Relaxed structures from a DFT study of interstitial Cu at the As core of the perfect 60° dislocation in AlAs (F-43m)

They can include metastable forms and reference structures, such as a clean host or a free molecule. Learned potentials proposed many of the starting structures, and made any amorphous part.

The defect in the dipole's cell (Al288As288Cu, charge +1), relaxed in r2SCAN:
577
Lattice="18.933 -19.7561 -0.9002 22.6942 19.7561 0.4501 0 0 16.0645" pbc="T T T"
As 24.822 -0.433 -0.283
As 23.032 -3.708 -0.019
Al 18.352 -2.906 -0.02
Al 25.338 -2.865 -0.021
Al 23.2 -6.172 0.119
As 16.128 -3.807 0.125
As 30.362 -3.426 0.141
As 20.656 -16.878 0.22
Al 23.023 -16.033 0.214
As 23.197 -13.566 0.233
Al 25.553 -12.763 0.238
As 25.619 -10.273 0.21
Al 20.944 -9.461 0.219
Al 27.961 -9.434 0.236
As 20.893 -6.998 0.157
As 27.976 -6.915 0.169
Al 16.303 -6.238 0.248
Al 30.315 -5.992 0.228
Al 16.131 -16.058 0.28
As 16.287 -13.602 0.342
Al 18.593 -12.76 0.274
As 18.641 -10.303 0.278
Al 14.075 -9.507 0.413
As 14.033 -7.079 0.449
Al 32.903 -2.764 0.446
As 11.177 -0.539 0.36
As 11.782 -10.304 0.534
Al 11.654 -2.99 0.549
As 40.474 -0.442 0.623
Al 9.477 -6.362 0.658
As 33.575 -0.364 0.71
Al 35.969 0.432 0.653
As 7.155 -7.047 0.751
As 9.471 -3.966 0.792
As 36.518 2.852 0.793
Al 5.161 -2.849 0.906
Al 34.487 7.039 0.915
Al 32.185 3.948 0.957
As 32.168 6.348 1.015
As 5.723 -0.428 1.095
Al 1.212 0.444 1.068
Al 8.132 0.351 1.106
As 8.804 2.76 1.123
As 29.922 3.119 1.068
Al 29.85 10.292 1.123
Al 11.294 3.437 1.18
As 11.314 5.993 1.189
Al 27.58 7.085 1.18
As 13.67 9.44 1.221
As 27.547 9.509 1.21
Al 25.454 3.742 1.35
As 18.392 6.125 1.347
As 25.326 6.188 1.295
Al 13.649 6.915 1.269
Al 20.705 6.968 1.346
As 20.675 9.433 1.324
Al 16.017 10.265 1.296
Al 22.984 10.281 1.3
As 23.047 12.741 1.336
As 16.09 12.754 1.305
Al 25.352 13.603 1.299
As 16.202 2.781 1.369
As 23.211 2.856 1.443
Al 18.52 3.654 1.42
Al 18.451 13.561 1.351
As 18.658 16.027 1.415
As 25.536 16.059 1.384
Al 21.034 16.878 1.425
As 14.481 -0.732 1.585
Al 16.65 0.324 1.595
As 21.354 -0.445 1.696
As 28.265 -0.367 1.715
Al 23.618 0.42 1.683
As 19.535 -3.726 2.015
As 26.626 -3.652 2.029
Al 21.81 -2.881 1.961
Al 30.253 0.919 1.996
As 24.408 -6.975 2.141
Al 28.97 -2.763 2.08
Al 19.543 -16.041 2.237
Al 22.048 -12.743 2.244
As 22.108 -10.275 2.228
Al 24.436 -9.453 2.209
Al 19.72 -6.181 2.162
Al 26.734 -6.133 2.155
Al 14.993 -3.027 2.179
As 17.213 -16.908 2.276
As 19.722 -13.582 2.276
As 29.123 -10.328 2.252
Al 17.501 -9.486 2.297
As 17.445 -7.041 2.262
As 31.486 -6.894 2.261
Al 15.191 -12.752 2.366
As 15.209 -10.314 2.407
Al 33.869 -6.142 2.407
Al 12.863 -6.302 2.469
As 12.769 -3.891 2.495
As 34.037 -3.659 2.461
Al 36.474 -2.872 2.528
Al 10.627 -9.545 2.564
As 10.599 -7.143 2.639
Al 39.4 0.417 2.64
As 37.025 -0.446 2.651
Al 6.053 -6.218 2.781
Al 8.441 -3.101 2.838
Al 32.653 0.696 2.757
Al 35.514 3.782 2.82
As 6.133 -3.783 2.891
As 33.222 3.065 2.938
As 35.588 6.209 2.905
Al 31.027 7.105 3.045
As 9.017 -0.73 3.111
As 2.294 -0.413 3.069
Al 4.668 0.445 3.109
As 5.227 2.874 3.118
Al 7.651 3.637 3.14
Al 28.772 3.906 3.104
As 7.778 6.125 3.145
As 30.993 9.513 3.111
As 12.647 2.686 3.198
As 28.735 6.314 3.171
Al 10.155 6.899 3.187
Al 12.509 10.327 3.211
Al 26.41 10.313 3.233
Al 14.969 3.617 3.343
As 14.874 6.108 3.294
Al 17.205 6.953 3.344
Al 24.168 7.006 3.307
As 17.19 9.433 3.311
As 24.125 9.456 3.3
Al 19.521 10.262 3.332
As 26.444 12.752 3.291
Al 13.132 0.206 3.375
As 26.604 2.905 3.36
Al 22.034 3.697 3.434
As 21.883 6.154 3.358
As 19.595 12.73 3.355
Al 21.924 13.574 3.354
As 22.134 16.034 3.424
Al 24.47 16.911 3.408
As 19.75 2.848 3.453
As 17.887 -0.46 3.665
As 24.821 -0.434 3.731
Al 20.152 0.404 3.669
Al 27.046 0.493 3.677
As 23.032 -3.707 3.998
Al 18.357 -2.885 4.005
Al 25.338 -2.864 3.994
Al 23.2 -6.171 4.136
As 20.657 -16.879 4.237
Al 23.025 -16.037 4.229
As 23.199 -13.569 4.248
Al 25.556 -12.768 4.247
As 25.62 -10.277 4.223
Al 20.943 -9.46 4.236
Al 27.964 -9.44 4.243
As 20.894 -6.998 4.176
As 27.977 -6.919 4.181
Al 30.314 -5.994 4.241
As 16.147 -3.818 4.182
As 30.361 -3.427 4.156
Al 16.13 -16.059 4.297
Al 18.591 -12.76 4.293
As 18.64 -10.304 4.301
Al 16.292 -6.247 4.284
As 16.286 -13.604 4.361
Al 14.071 -9.506 4.432
As 11.128 -0.64 4.375
As 14.019 -7.08 4.456
Al 11.631 -3.025 4.49
Al 32.902 -2.764 4.461
As 11.779 -10.306 4.552
As 40.479 -0.442 4.639
Al 9.459 -6.378 4.671
As 33.573 -0.364 4.726
Al 35.967 0.432 4.669
As 7.14 -7.061 4.768
As 9.45 -3.992 4.804
As 36.516 2.852 4.81
Al 5.165 -2.843 4.923
Al 34.485 7.037 4.934
Al 32.184 3.947 4.974
As 32.166 6.347 5.032
As 5.753 -0.429 5.112
Al 8.188 0.347 5.108
Al 1.22 0.442 5.084
As 8.848 2.761 5.136
As 29.921 3.118 5.085
Al 29.842 10.282 5.139
Al 11.357 3.451 5.193
As 11.329 6.001 5.205
Al 27.578 7.081 5.196
As 13.674 9.449 5.236
As 27.541 9.503 5.226
As 25.324 6.186 5.31
Al 13.66 6.927 5.282
As 20.682 9.443 5.34
Al 16.022 10.271 5.311
Al 22.989 10.287 5.317
As 16.093 12.759 5.32
Al 25.355 13.606 5.315
As 16.239 2.833 5.396
Al 18.551 3.679 5.441
Al 25.453 3.741 5.364
As 18.406 6.146 5.364
Al 20.717 6.98 5.363
As 23.05 12.746 5.352
Al 18.454 13.563 5.367
As 18.661 16.029 5.432
As 25.54 16.061 5.401
Al 21.038 16.879 5.442
As 14.412 -0.545 5.51
As 23.21 2.857 5.456
Al 16.655 0.383 5.618
As 21.365 -0.444 5.713
As 28.264 -0.367 5.731
Al 23.625 0.422 5.701
As 19.539 -3.721 6.034
As 26.626 -3.65 6.043
Al 21.814 -2.879 5.98
Al 30.251 0.919 6.015
Al 14.928 -2.921 6.109
Al 28.97 -2.763 6.096
As 22.109 -10.275 6.244
Al 24.436 -9.452 6.221
As 24.409 -6.975 6.156
Al 19.719 -6.177 6.179
Al 26.734 -6.13 6.166
As 17.212 -16.907 6.293
Al 19.542 -16.041 6.251
As 19.722 -13.582 6.292
Al 22.047 -12.742 6.256
As 29.124 -10.32 6.264
Al 17.5 -9.485 6.32
As 17.445 -7.04 6.288
As 31.487 -6.888 6.276
Al 15.19 -12.749 6.384
As 15.208 -10.311 6.426
Al 33.87 -6.139 6.423
Al 12.869 -6.272 6.474
As 12.749 -3.852 6.478
As 34.038 -3.657 6.477
Al 36.475 -2.871 6.543
Al 10.63 -9.532 6.581
As 10.605 -7.127 6.655
As 37.025 -0.445 6.666
Al 39.399 0.418 6.654
Al 6.053 -6.214 6.797
Al 8.447 -3.097 6.847
Al 32.653 0.696 6.774
Al 35.514 3.781 6.837
As 6.138 -3.778 6.91
As 35.589 6.208 6.922
As 33.221 3.065 6.955
As 9.019 -0.722 7.149
As 2.307 -0.413 7.086
Al 4.687 0.443 7.117
As 5.237 2.874 7.13
Al 7.666 3.638 7.138
Al 28.772 3.909 7.121
Al 31.029 7.109 7.061
As 30.996 9.518 7.127
As 12.657 2.738 7.242
As 7.782 6.128 7.156
As 28.736 6.317 7.188
Al 10.156 6.909 7.193
Al 12.51 10.335 7.225
Al 26.413 10.316 7.25
As 14.882 6.13 7.313
Al 24.173 7.009 7.324
As 17.196 9.445 7.328
As 24.128 9.46 7.317
Al 19.527 10.269 7.349
As 26.445 12.754 7.308
Al 13.12 0.277 7.394
As 26.604 2.907 7.376
Al 14.989 3.644 7.366
As 21.889 6.159 7.375
Al 17.215 6.967 7.36
As 19.599 12.736 7.372
Al 21.929 13.578 7.371
As 22.14 16.037 7.441
Al 24.478 16.913 7.425
As 19.764 2.857 7.474
Al 22.045 3.703 7.453
As 17.895 -0.446 7.669
Al 20.163 0.413 7.679
Al 27.047 0.495 7.695
As 24.822 -0.433 7.751
As 23.036 -3.707 8.015
Al 18.345 -2.875 8.011
Al 25.341 -2.864 8.012
As 16.104 -3.75 8.137
As 20.658 -16.879 8.249
Al 23.024 -16.033 8.234
As 25.62 -10.272 8.234
Al 27.959 -9.422 8.249
As 20.895 -6.996 8.192
As 27.976 -6.907 8.193
Al 23.202 -6.171 8.152
As 30.363 -3.423 8.172
Al 16.13 -16.057 8.314
As 23.198 -13.567 8.26
Al 18.593 -12.76 8.31
Al 25.553 -12.763 8.254
As 18.643 -10.304 8.319
Al 20.945 -9.459 8.252
Al 16.278 -6.196 8.28
Al 30.316 -5.989 8.257
As 16.287 -13.601 8.379
Al 14.072 -9.489 8.447
As 11.132 -0.616 8.401
As 14.016 -7.058 8.467
Al 11.633 -2.998 8.489
Al 32.903 -2.763 8.478
As 11.783 -10.301 8.566
Al 9.465 -6.363 8.687
As 33.575 -0.363 8.742
As 40.478 -0.441 8.652
Al 35.968 0.432 8.685
As 7.147 -7.052 8.784
As 9.459 -3.972 8.823
As 36.517 2.853 8.827
Al 5.175 -2.838 8.942
Al 34.487 7.042 8.949
Al 32.184 3.95 8.99
As 32.168 6.35 9.048
As 5.763 -0.422 9.137
Al 1.218 0.443 9.093
Al 8.201 0.37 9.139
As 29.921 3.121 9.102
As 8.848 2.783 9.154
Al 11.347 3.494 9.208
As 11.324 6.034 9.221
Al 27.58 7.085 9.214
As 27.545 9.508 9.243
Al 29.847 10.289 9.156
As 25.327 6.189 9.328
Al 13.661 6.946 9.296
As 13.675 9.463 9.252
Al 16.025 10.278 9.328
Al 22.993 10.29 9.334
As 16.094 12.765 9.337
Al 25.36 13.609 9.333
As 16.249 2.848 9.417
Al 25.457 3.743 9.383
As 18.412 6.156 9.381
Al 20.723 6.986 9.38
As 20.686 9.448 9.357
As 23.055 12.749 9.37
Al 18.455 13.566 9.383
As 18.661 16.031 9.447
As 25.549 16.064 9.421
As 14.451 -0.533 9.473
As 23.214 2.859 9.475
Al 18.562 3.691 9.46
Al 21.037 16.88 9.457
Al 16.688 0.401 9.628
As 21.357 -0.44 9.732
As 28.267 -0.366 9.748
Al 23.621 0.423 9.719
As 19.531 -3.716 10.04
Al 21.81 -2.877 9.991
Al 30.253 0.921 10.03
As 26.629 -3.651 10.061
Al 14.939 -2.906 10.122
Al 28.972 -2.762 10.113
Al 24.44 -9.452 10.237
As 24.411 -6.975 10.172
Al 19.717 -6.173 10.191
Al 26.737 -6.131 10.186
As 17.215 -16.908 10.308
Al 19.545 -16.043 10.266
As 19.726 -13.585 10.307
Al 22.05 -12.743 10.271
As 22.113 -10.276 10.258
As 29.116 -10.285 10.272
Al 17.497 -9.469 10.328
As 17.435 -7.017 10.284
As 31.488 -6.882 10.293
Al 15.19 -12.741 10.4
As 15.206 -10.299 10.441
Al 33.871 -6.136 10.44
Al 12.872 -6.257 10.49
As 12.753 -3.826 10.485
As 34.038 -3.655 10.494
Al 10.635 -9.53 10.595
Al 36.475 -2.87 10.56
As 10.613 -7.122 10.666
As 37.026 -0.445 10.682
Al 39.4 0.417 10.669
Al 6.066 -6.202 10.815
Al 32.654 0.698 10.79
As 6.163 -3.76 10.93
Al 8.477 -3.073 10.871
Al 35.515 3.785 10.854
As 35.59 6.213 10.938
As 33.223 3.067 10.971
As 2.293 -0.411 11.099
Al 4.663 0.455 11.121
As 5.224 2.882 11.142
Al 7.643 3.653 11.147
Al 28.774 3.911 11.138
Al 31.031 7.113 11.078
As 31.001 9.523 11.143
As 9.004 -0.66 11.234
As 7.773 6.141 11.168
As 28.739 6.32 11.204
Al 10.132 6.962 11.185
Al 12.511 10.344 11.242
Al 13.214 0.357 11.324
As 12.645 2.794 11.256
As 14.883 6.147 11.328
Al 24.174 7.012 11.341
As 17.196 9.449 11.344
As 24.132 9.463 11.335
Al 26.418 10.322 11.267
As 26.456 12.763 11.326
As 26.606 2.908 11.394
Al 14.993 3.669 11.376
As 21.889 6.16 11.393
Al 17.219 6.974 11.377
Al 19.528 10.271 11.365
As 19.599 12.737 11.388
Al 21.929 13.578 11.386
Al 24.473 16.914 11.438
As 19.763 2.858 11.493
Al 22.046 3.704 11.471
As 22.136 16.037 11.456
As 17.875 -0.443 11.701
Al 20.151 0.412 11.701
Al 27.048 0.495 11.711
As 24.824 -0.433 11.766
As 23.033 -3.708 12.027
Al 18.358 -2.872 12.027
Al 25.34 -2.865 12.027
As 16.118 -3.75 12.144
As 20.896 -6.999 12.201
As 27.977 -6.912 12.216
Al 23.202 -6.172 12.166
As 30.363 -3.424 12.19
As 20.657 -16.878 12.267
Al 16.132 -16.058 12.328
Al 23.022 -16.032 12.256
As 23.199 -13.565 12.279
Al 18.594 -12.759 12.32
Al 25.554 -12.76 12.277
As 18.643 -10.302 12.323
As 25.62 -10.271 12.255
Al 20.946 -9.462 12.265
Al 27.961 -9.429 12.279
Al 16.287 -6.201 12.298
Al 30.316 -5.99 12.276
As 11.252 -0.627 12.284
As 16.289 -13.602 12.39
Al 14.072 -9.48 12.464
As 14.017 -7.041 12.487
Al 11.675 -3.047 12.54
Al 32.903 -2.762 12.495
As 11.785 -10.295 12.583
Al 9.479 -6.366 12.699
As 40.475 -0.442 12.669
Al 35.968 0.432 12.701
As 7.158 -7.047 12.801
As 9.48 -3.97 12.84
As 33.575 -0.363 12.758
As 36.518 2.853 12.841
Al 5.167 -2.843 12.956
Al 32.186 3.952 13.007
Al 34.489 7.046 12.966
As 5.715 -0.414 13.146
Al 1.213 0.444 13.111
As 29.923 3.122 13.119
As 32.17 6.353 13.065
Al 8.106 0.399 13.209
As 8.814 2.804 13.166
Al 11.281 3.636 13.18
As 11.296 6.124 13.208
Al 27.582 7.087 13.23
Al 29.852 10.293 13.171
As 25.328 6.19 13.344
Al 13.661 6.951 13.315
As 13.675 9.466 13.271
As 27.549 9.511 13.259
Al 16.024 10.277 13.346
Al 22.99 10.288 13.35
Al 25.357 13.608 13.348
As 16.239 2.84 13.421
Al 25.456 3.743 13.399
As 18.403 6.148 13.399
Al 20.717 6.981 13.398
As 20.681 9.443 13.373
As 23.052 12.747 13.385
As 16.094 12.764 13.354
Al 18.454 13.565 13.4
As 25.542 16.064 13.434
As 14.402 -0.519 13.487
As 23.213 2.858 13.493
Al 18.557 3.684 13.478
As 18.66 16.03 13.464
Al 21.035 16.88 13.473
As 21.36 -0.446 13.743
Al 16.659 0.404 13.667
Al 23.623 0.421 13.733
As 28.266 -0.365 13.764
Al 21.812 -2.882 14.007
Al 30.253 0.923 14.047
As 19.536 -3.727 14.054
As 26.627 -3.651 14.078
Al 28.971 -2.762 14.13
As 24.409 -6.975 14.189
Al 19.722 -6.183 14.203
Al 26.735 -6.132 14.204
Al 14.993 -2.944 14.156
As 17.214 -16.907 14.324
Al 19.544 -16.041 14.284
As 19.724 -13.582 14.322
Al 22.049 -12.742 14.29
As 22.11 -10.275 14.275
As 29.12 -10.308 14.306
Al 17.502 -9.483 14.338
Al 24.438 -9.452 14.257
As 17.444 -7.037 14.293
As 31.486 -6.887 14.311
Al 15.191 -12.747 14.411
As 15.209 -10.308 14.449
Al 12.213 0.465 14.431
Al 12.897 -6.271 14.537
Al 33.869 -6.139 14.457
As 34.037 -3.657 14.511
Al 10.64 -9.521 14.613
As 12.778 -3.811 14.552
Al 36.474 -2.871 14.576
As 10.624 -7.108 14.687
As 37.025 -0.445 14.699
Al 39.399 0.418 14.686
Al 6.056 -6.217 14.83
Al 32.654 0.697 14.806
As 6.142 -3.78 14.94
Al 8.452 -3.106 14.882
Al 35.516 3.782 14.869
As 33.223 3.066 14.986
As 35.59 6.21 14.952
As 2.285 -0.412 15.118
Al 31.033 7.117 15.094
As 8.998 -0.732 15.187
Al 4.651 0.455 15.154
As 12.512 2.812 15.152
As 5.223 2.881 15.164
Al 7.643 3.66 15.182
Al 28.775 3.913 15.154
As 7.773 6.142 15.195
As 28.741 6.322 15.22
Al 10.142 6.929 15.247
As 31.005 9.528 15.159
As 14.85 6.081 15.343
As 24.127 9.457 15.35
Al 12.51 10.337 15.265
Al 26.412 10.315 15.282
As 26.447 12.754 15.34
As 26.607 2.909 15.409
Al 14.943 3.576 15.375
As 21.884 6.152 15.408
Al 17.19 6.939 15.395
Al 24.169 7.006 15.357
As 17.183 9.424 15.36
Al 19.516 10.256 15.382
As 19.592 12.726 15.404
Al 21.923 13.572 15.402
As 19.755 2.844 15.508
Al 22.038 3.696 15.487
As 22.132 16.033 15.472
Al 24.468 16.911 15.455
Cu 13.426 -1.289 15.598
As 17.881 -0.476 15.697
Al 20.149 0.398 15.708
Al 27.047 0.495 15.727
